First-principles data

Formula; System; Functional; Remark; Result
amorphous InGaZnO4 (a-InGaZnO4); O atom (neighbours Ga at 1.83 Å (which has 4 O), Zn at 2.00 Å (4 O), In at 2.05 Å (4 O)), no defects, quench no. 7, restructured to lower energy, spectral broadening 1 eV, energy calibration based on the experimental peak position of ZnO; r2SCAN with a full core hole; "not checked against measurements; a learned potential made the glass"; "O K-edge XANES peak height (absolute cross section, peak 1 of 3) 0.95 Mb; O K-edge XAS intensity at the top of peak 2 of 3 (as a cross section) 1.02 Mb; O K-edge NEXAFS cross section at the 3rd of 3 maxima 0.40 Mb"
amorphous In-Ga-Zn-O (In:Ga:Zn = 10:1:1); O atom (neighbours In at 2.10 Å (which has 5 O), In at 2.10 Å (5 O), In at 2.19 Å (6 O)), defect-free quenched configuration #2, spectral broadening 1 eV, measured ZnO peak used as the energy calibration standard; r2SCAN with half a core hole; "not checked against measurements; a learned potential made the glass"; "O K-edge XANES peak height (absolute cross section, peak 1 of 4) 0.83 Mb; O K-edge XAS intensity at the top of peak 2 of 4 (as a cross section) 0.85 Mb; O K-edge NEXAFS cross section at the 3rd of 4 maxima 1.17 Mb; oxygen K-edge X-ray absorption cross section at peak 4 of 4 0.36 Mb"